Calculated properties

| Crystal | Symmetry | Case | Functional | Result |
|---|---|---|---|---|
| Ni6PtCu2 | C2/m, #12 | - | r²SCAN | principal EFG component Vzz at the Pt site 2.59 ×10²¹ V/m²; EFG asymmetry parameter η at the Pt site 0.86 |
| Gd3OsAl3Ge2 | P-62m, #189 | Os-189 Mossbauer data | r²SCAN | osmium nuclear quadrupole coupling e²Qq -5.99 mm/s; principal EFG component Vzz at the Os site -8.41 ×10²¹ V/m²; EFG asymmetry parameter η at the Os site 0.00 |
| Mg3HgTe4 | P-43m, #215 | - | r²SCAN+rVV10 | mean linear thermal expansivity at 1300 K 5.5 ×10⁻⁶ K⁻¹ |
| Ca2MgBiN | P4/mmm, #123 | - | r²SCAN | density of states at the Fermi energy including spin-orbit interaction 0.015 per eV per atom |
| Y2CoFeO6 | C2/m, #12 | - | r²SCAN+U | Pugh's ratio B/G 2.64; longitudinal wave velocity 6.86 km/s; vt 3.44 km/s; Debye velocity 3.86 km/s; Debye temperature (ΘD) 520 K; minimum lattice contribution to the thermal conductivity 1.6 W m⁻¹ K⁻¹ |
| TaN on top of InGaP2 (001) | - | - | r²SCAN | interfacial energy 0.95 J/m² |
| TiPd4Au | Cmme | - | r²SCAN | principal EFG component Vzz at the Au site -17.2 ×10²¹ V/m²; EFG asymmetry parameter η at the Au site 0.55 |
| Ba5Sb3 | P63/mcm | - | r²SCAN+rVV10 | enthalpy of formation -1.26 eV/atom |